DFT results

Q: What does r²SCAN+rVV10 give for a (010) slab of orthorhombic YInTe<sub>3</sub> in Ama2?
A: The surface energy is 0.09 J/m².

Task: estimate the r²SCAN result for a (101) slab of monoclinic Ti<sub>4</sub>BN<sub>3</sub> in C2/m.
Answer: surface energy 1.48 J/m²

Q: What does r²SCAN give for a (10-17) slab of rhombohedral Y<sub>4</sub>Ti<sub>3</sub>GeO<sub>14</sub> in R-3m?
A: The surface energy is 1.37 J/m².

Q: What does r²SCAN give for a (110) slab of tetragonal titanium beryllide (TiBe<sub>12</sub>) in I4/mmm?
A: The surface energy is 2.54 J/m².

Q: What does r²SCAN+rVV10 give for the (112) surface of ZnGa2S4 in P-42m?
A: The surface energy is 0.77 J/m².

Task: estimate the r²SCAN result for the (114) surface of CaZn7Sn8As16 in I-4.
Answer: surface energy 0.65 J/m²

Q: What does r²SCAN give for a (001) slab of monoclinic K<sub>4</sub>Au<sub>8</sub>Ga in C2/m?
A: The surface energy is 0.52 J/m².

Q: What does r²SCAN+rVV10 give for a (001) slab of PbO-type iron selenide?
A: The surface energy is 0.17 J/m².